DFT results

monoclinic ZrCrNb2C4 (space group No. 12)
functional: MACE-MPA-0 (machine-learned potential)
lowest optical phonon at the zone centre (negative if imaginary): -74.39 cm⁻¹

monoclinic Sn6SSeTe4 (space group No. 8)
functional: DFT (PBEsol)
bulk modulus: 15 GPa

tetragonal TaMnPd6 (space group No. 123)
functional: rVV10
magnetic moment: 0.6 μB per atom

monoclinic MgCdZn4Te6 (space group No. 8)
functional: vdW-DF-C09
hole mass (harmonic mean over directions): 0.256 m_e